Crystal & Case & Theory & Remark & Thermochemical threshold E$_{th}$(0 K) [eV] \\
\hline
the gas-phase dissociative ionization e⁻ + TiCpF → TiF + Cp⁺ + 2 e⁻ & - & CCSD(T)//ωB97X-D3(BJ) & not checked against measurements & 13.09 \\
the gas-phase dissociative ionization e⁻ + IrCp(CO)(CNMe) → Ir(CO)(CNMe) + Cp⁺ + 2 e⁻ & CNMe: methyl isocyanide & ωB97M-V//ωB97X-D3(BJ) & not checked against measurements & 12.07 \\
the gas-phase dissociative ionization e⁻ + TaCl3(OH) → TaCl2(OH) + Cl⁺ + 2 e⁻ & - & CCSD(T)//ωB97X-D3(BJ) & not checked against measurements; a ground state's spin is unsure & 17.09 \\
gas-phase dissociative electron attachment e⁻ + InMe(vinyl) → InMe⁻ + C2H3 & - & r²SCAN-D4//ωB97X-D3(BJ) & not checked against measurements & 1.10 \\
the gas-phase dissociative electron attachment e⁻ + ReO(OH) → ReO⁻ + OH & - & r²SCAN-D4//ωB97X-D3(BJ) & not checked against measurements & 3.64 \\
gas-phase dissociative electron attachment e⁻ + WCl5(OiPr) → WCl5⁻ + OiPr & - & PBE0-D3(BJ)//ωB97X-D3(BJ) & not checked against measurements & -0.43 \\
gas-phase ion-pair formation e⁻ + Sn(NMe2)3 → Sn(NMe2)2⁺ + NMe2⁻ + e⁻ & - & B2GP-PLYP-D3(BJ)//ωB97X-D3(BJ) & not checked against measurements & 7.39 \\
gas-phase dissociative ionization e⁻ + iPrOH → OiPr + H⁺ + 2 e⁻ & parent molecule: isopropanol & ωB97M-V//ωB97X-D3(BJ) & - & 17.88 \\
the gas-phase dissociative ionization e⁻ + SeCl(SMe) → Se(SMe)⁺ + Cl + 2 e⁻ & - & ωB97M-V//ωB97X-D3(BJ) & not checked against measurements & 10.88 \\
dipolar dissociation (DD) channel e⁻ + PdOBr → O⁻ + [PdBr]⁺ + e⁻ (gas phase) & - & B2GP-PLYP-D3(BJ)//ωB97X-D3(BJ) & not checked against measurements & 10.24 \\
gas-phase NH$_{2}$⁺ formation via e⁻ + Ta(NH$_{2}$)$_{4}$ → Ta(NH$_{2}$)$_{3}$ + NH$_{2}$⁺ + 2e⁻ & - & CCSD(T)//ωB97X-D3(BJ) & not checked against measurements & 14.98 \\
the gas-phase dissociative ionization e⁻ + SOF3 → SOF2⁺ + F + 2 e⁻ & - & PBE0-D3(BJ)//ωB97X-D3(BJ) & not checked against measurements & 13.10 \\
the gas-phase dissociative ionization e⁻ + SiCl3(NMe2) → SiCl3 + NMe2⁺ + 2 e⁻ & - & B2GP-PLYP-D3(BJ)//ωB97X-D3(BJ) & not checked against measurements; a ground state's spin is unsure; the ion is taken intact, though it has a lower isomer & 12.97 \\
gas-phase ion-pair formation e⁻ + ZnCl(dmp) → Zn(dmp)⁺ + Cl⁻ + e⁻ & dmp: 3-dimethylaminopropyl & PBE0-D3(BJ)//ωB97X-D3(BJ) & not checked against measurements & 6.99 \\
dipolar dissociation (DD) channel e⁻ + AlHBr$_{2}$ → H⁻ + [AlBr$_{2}$]⁺ + e⁻ (gas phase) & - & B2GP-PLYP-D3(BJ)//ωB97X-D3(BJ) & not checked against measurements & 10.41 \\
gas-phase ion-pair formation e⁻ + WCp(CO)(NO) → W(CO)(NO)⁺ + Cp⁻ + e⁻ & - & r²SCAN-D4//ωB97X-D3(BJ) & not checked against measurements; the double hybrid and the other functionals disagree; a ground state's spin is unsure & 10.67 \\